Simulation summary

[r2SCAN-D4//ωB97X-D3(BJ)] H-loss channel forming WHF₃⁻ in DEA to gaseous WH₂F₃ (remark: not checked against measurements; a ground state's spin is unsure): thermochemical reaction threshold ΔE(0 K) = 0.98 eV
[r2SCAN-D4/SMD//B3LYP-D4] aqueous oxidation of the Si-Si bond of SiH3-SiH3 (a cluster model of silicon) by H2O2 with HCl, 3 further explicit waters, etchant at 1 mol/L, its parts already together, an alternative to the lowest path found, multistep oxidation (remark: this method missed its lab check): overall free-energy barrier ΔG‡ (25 °C, largest climb from the reactants or any earlier minimum) = 138.8 kJ mol⁻¹
[LAK + Boltzmann transport with a constant mean free path] Al5 Mo1 in P6₃22, crystal structure from r2SCAN (remark: the same calculation in r2SCAN missed its lab check; a component's sign depends on the scattering that is assumed): ordinary low-field Hall coefficient RH for B ∥ a at 295 K (negative for electrons) = -5.07 ×10⁻¹⁰ m³/C, ordinary weak-field Hall coefficient at 295 K with the field along the c axis (negative for electron-like carriers) = 0.287 ×10⁻¹⁰ m³/C, directional mean of the ordinary Hall coefficient for ωcτ ≪ 1 at 295 K (RH < 0 for electrons) = -3.28 ×10⁻¹⁰ m³/C
[r2SCAN with HSE06 band edges] zinc-blende SiC, Na_Si, μi = μi(pure element) for every species (remark: not converged with the cell's size; not checked against measurements): E_form (EF at midgap) = 6.98 eV, favored charge state for the Fermi level at the gap center = 0.00 e